With r²SCAN, we obtain for D0a MoNi₃ a vibrational contribution to the free energy at 50 K of 38 meV/atom, a vibrational contribution to the free energy at 100 K of 36 meV/atom, a vibrational contribution to the free energy at 200 K of 22 meV/atom, a vibrational contribution to the free energy at 298 K of -1 meV/atom, a vibrational contribution to the free energy at 600 K of -116 meV/atom and a vibrational contribution to the free energy at 1000 K of -327 meV/atom.

With r²SCAN, we obtain for monoclinic KHoW₂O₈ a vibrational contribution to the free energy at 50 K of 68 meV/atom, a vibrational contribution to the free energy at 100 K of 66 meV/atom, a vibrational contribution to the free energy at 200 K of 55 meV/atom, a vibrational contribution to the free energy at 298 K of 37 meV/atom, a vibrational contribution to the free energy at 600 K of -54 meV/atom and a vibrational contribution to the free energy at 1000 K of -230 meV/atom.

Calculations on KSn(C2O4)F [P21/c] with r²SCAN+rVV10 yield a vibrational contribution to the free energy at 50 K of 90 meV/atom, a vibrational contribution to the free energy at 100 K of 87 meV/atom, a vibrational contribution to the free energy at 200 K of 74 meV/atom, a vibrational contribution to the free energy at 298 K of 53 meV/atom, a vibrational contribution to the free energy at 600 K of -42 meV/atom and a vibrational contribution to the free energy at 1000 K of -219 meV/atom.

Calculations on HfFeRhAl [F-43m] with r²SCAN yield a vibrational contribution to the free energy at 50 K of 39 meV/atom, a vibrational contribution to the free energy at 100 K of 37 meV/atom, a vibrational contribution to the free energy at 200 K of 23 meV/atom, a vibrational contribution to the free energy at 298 K of 0.0 meV/atom, a vibrational contribution to the free energy at 600 K of -115 meV/atom and a vibrational contribution to the free energy at 1000 K of -325 meV/atom.

With r²SCAN+rVV10, we obtain for CsSm2CuSe4 [Cmcm] a vibrational contribution to the free energy at 50 K of 21 meV/atom, a vibrational contribution to the free energy at 100 K of 15 meV/atom, a vibrational contribution to the free energy at 200 K of -12 meV/atom, a vibrational contribution to the free energy at 298 K of -50 meV/atom, a vibrational contribution to the free energy at 600 K of -210 meV/atom and a vibrational contribution to the free energy at 1000 K of -484 meV/atom.

With r²SCAN, we obtain for AgCuSc2O4 [P-6m2] a vibrational contribution to the free energy at 50 K of 60 meV/atom, a vibrational contribution to the free energy at 100 K of 57 meV/atom, a vibrational contribution to the free energy at 200 K of 46 meV/atom, a vibrational contribution to the free energy at 298 K of 27 meV/atom, a vibrational contribution to the free energy at 600 K of -70 meV/atom and a vibrational contribution to the free energy at 1000 K of -254 meV/atom.

Calculations on Au₂O₃ [Fdd2] with r²SCAN yield a vibrational contribution to the free energy at 50 K of 65 meV/atom, a vibrational contribution to the free energy at 100 K of 63 meV/atom, a vibrational contribution to the free energy at 200 K of 52 meV/atom, a vibrational contribution to the free energy at 298 K of 33 meV/atom, a vibrational contribution to the free energy at 600 K of -59 meV/atom and a vibrational contribution to the free energy at 1000 K of -237 meV/atom.

Calculations on Ca₂HfZrN₄ [P2/m] with r²SCAN yield a vibrational contribution to the free energy at 50 K of 62 meV/atom, a vibrational contribution to the free energy at 100 K of 61 meV/atom, a vibrational contribution to the free energy at 200 K of 52 meV/atom, a vibrational contribution to the free energy at 298 K of 36 meV/atom, a vibrational contribution to the free energy at 600 K of -50 meV/atom and a vibrational contribution to the free energy at 1000 K of -220 meV/atom.

Calculations on Y₂TeSe₂ [Immm] with r²SCAN+rVV10 yield a vibrational contribution to the free energy at 50 K of 23 meV/atom, a vibrational contribution to the free energy at 100 K of 17 meV/atom, a vibrational contribution to the free energy at 200 K of -8 meV/atom, a vibrational contribution to the free energy at 298 K of -44 meV/atom, a vibrational contribution to the free energy at 600 K of -200 meV/atom and a vibrational contribution to the free energy at 1000 K of -465 meV/atom.

Calculations on Ni₇Si [Fm3̄m] with r²SCAN yield a vibrational contribution to the free energy at 50 K of 41 meV/atom, a vibrational contribution to the free energy at 100 K of 39 meV/atom, a vibrational contribution to the free energy at 200 K of 27 meV/atom, a vibrational contribution to the free energy at 298 K of 5 meV/atom, a vibrational contribution to the free energy at 600 K of -105 meV/atom and a vibrational contribution to the free energy at 1000 K of -309 meV/atom.

Calculations on MgSnBi2 [I-42d] with r²SCAN+rVV10 yield a vibrational contribution to the free energy at 50 K of 20 meV/atom, a vibrational contribution to the free energy at 100 K of 11 meV/atom, a vibrational contribution to the free energy at 200 K of -20 meV/atom, a vibrational contribution to the free energy at 298 K of -63 meV/atom, a vibrational contribution to the free energy at 600 K of -237 meV/atom and a vibrational contribution to the free energy at 1000 K of -529 meV/atom.

Calculations on MgPdF₆ [P3̄1c] with r²SCAN yield a vibrational contribution to the free energy at 50 K of 61 meV/atom, a vibrational contribution to the free energy at 100 K of 59 meV/atom, a vibrational contribution to the free energy at 200 K of 49 meV/atom, a vibrational contribution to the free energy at 298 K of 32 meV/atom, a vibrational contribution to the free energy at 600 K of -59 meV/atom and a vibrational contribution to the free energy at 1000 K of -235 meV/atom.

With r²SCAN+U, we obtain for brownmillerite Sr₂MnAlO₅ a vibrational contribution to the free energy at 50 K of 64 meV/atom, a vibrational contribution to the free energy at 100 K of 62 meV/atom, a vibrational contribution to the free energy at 200 K of 52 meV/atom, a vibrational contribution to the free energy at 298 K of 35 meV/atom, a vibrational contribution to the free energy at 600 K of -55 meV/atom and a vibrational contribution to the free energy at 1000 K of -230 meV/atom.

Calculations on Ba2LaWO6 [C2/m] with r²SCAN+U yield a vibrational contribution to the free energy at 50 K of 48 meV/atom, a vibrational contribution to the free energy at 100 K of 45 meV/atom, a vibrational contribution to the free energy at 200 K of 29 meV/atom, a vibrational contribution to the free energy at 298 K of 4 meV/atom, a vibrational contribution to the free energy at 600 K of -111 meV/atom and a vibrational contribution to the free energy at 1000 K of -321 meV/atom.

Calculations on CeBr₃ [P6₃/m] with r²SCAN+U yield a vibrational contribution to the free energy at 50 K of 18 meV/atom, a vibrational contribution to the free energy at 100 K of 12 meV/atom, a vibrational contribution to the free energy at 200 K of -17 meV/atom, a vibrational contribution to the free energy at 298 K of -57 meV/atom, a vibrational contribution to the free energy at 600 K of -224 meV/atom and a vibrational contribution to the free energy at 1000 K of -506 meV/atom.

Calculations on Sr(NH2)2 [P21/c] with r²SCAN yield a vibrational contribution to the free energy at 50 K of 187 meV/atom, a vibrational contribution to the free energy at 100 K of 185 meV/atom, a vibrational contribution to the free energy at 200 K of 176 meV/atom, a vibrational contribution to the free energy at 298 K of 160 meV/atom, a vibrational contribution to the free energy at 600 K of 86 meV/atom and a vibrational contribution to the free energy at 1000 K of -56 meV/atom.

Calculations on Ba₄PtTi₂O₁₀ [Cmce] with r²SCAN yield a vibrational contribution to the free energy at 50 K of 56 meV/atom, a vibrational contribution to the free energy at 100 K of 53 meV/atom, a vibrational contribution to the free energy at 200 K of 40 meV/atom, a vibrational contribution to the free energy at 298 K of 19 meV/atom, a vibrational contribution to the free energy at 600 K of -84 meV/atom and a vibrational contribution to the free energy at 1000 K of -277 meV/atom.

Calculations on YCuSb₂ [P4/nmm] with r²SCAN yield a vibrational contribution to the free energy at 50 K of 21 meV/atom, a vibrational contribution to the free energy at 100 K of 14 meV/atom, a vibrational contribution to the free energy at 200 K of -12 meV/atom, a vibrational contribution to the free energy at 298 K of -50 meV/atom, a vibrational contribution to the free energy at 600 K of -210 meV/atom and a vibrational contribution to the free energy at 1000 K of -483 meV/atom.

Calculations on MoFeSi [F4̄3m] with r²SCAN yield a vibrational contribution to the free energy at 50 K of 52 meV/atom, a vibrational contribution to the free energy at 100 K of 51 meV/atom, a vibrational contribution to the free energy at 200 K of 42 meV/atom, a vibrational contribution to the free energy at 298 K of 25 meV/atom, a vibrational contribution to the free energy at 600 K of -68 meV/atom and a vibrational contribution to the free energy at 1000 K of -248 meV/atom.

With r²SCAN, we obtain for wurtzite-stannite Cu₂ZnSiSe₄ a vibrational contribution to the free energy at 50 K of 31 meV/atom, a vibrational contribution to the free energy at 100 K of 27 meV/atom, a vibrational contribution to the free energy at 200 K of 7 meV/atom, a vibrational contribution to the free energy at 298 K of -24 meV/atom, a vibrational contribution to the free energy at 600 K of -162 meV/atom and a vibrational contribution to the free energy at 1000 K of -404 meV/atom.

With r²SCAN, we obtain for Ca₄PtO₆ [R3̄c] a vibrational contribution to the free energy at 50 K of 59 meV/atom, a vibrational contribution to the free energy at 100 K of 57 meV/atom, a vibrational contribution to the free energy at 200 K of 48 meV/atom, a vibrational contribution to the free energy at 298 K of 31 meV/atom, a vibrational contribution to the free energy at 600 K of -61 meV/atom and a vibrational contribution to the free energy at 1000 K of -238 meV/atom.

With r²SCAN+rVV10, we obtain for BiIn₃S₆ [P2₁/m] a vibrational contribution to the free energy at 50 K of 32 meV/atom, a vibrational contribution to the free energy at 100 K of 28 meV/atom, a vibrational contribution to the free energy at 200 K of 7 meV/atom, a vibrational contribution to the free energy at 298 K of -24 meV/atom, a vibrational contribution to the free energy at 600 K of -161 meV/atom and a vibrational contribution to the free energy at 1000 K of -402 meV/atom.

With r²SCAN+rVV10, we obtain for Ag2SnSe2S [Cmc21] a vibrational contribution to the free energy at 50 K of 22 meV/atom, a vibrational contribution to the free energy at 100 K of 14 meV/atom, a vibrational contribution to the free energy at 200 K of -15 meV/atom, a vibrational contribution to the free energy at 298 K of -56 meV/atom, a vibrational contribution to the free energy at 600 K of -224 meV/atom and a vibrational contribution to the free energy at 1000 K of -506 meV/atom.

Calculations on InGaS₂ [I4/mcm] with r²SCAN yield a vibrational contribution to the free energy at 50 K of 33 meV/atom, a vibrational contribution to the free energy at 100 K of 29 meV/atom, a vibrational contribution to the free energy at 200 K of 8 meV/atom, a vibrational contribution to the free energy at 298 K of -23 meV/atom, a vibrational contribution to the free energy at 600 K of -161 meV/atom and a vibrational contribution to the free energy at 1000 K of -402 meV/atom.